a-Al0.9Mg0.1O1.45 on 4H-SiC / r²SCAN (remark: a learned potential made the glass) / insulator density 3.007 g/cm³ / insulator's optical permittivity 2.719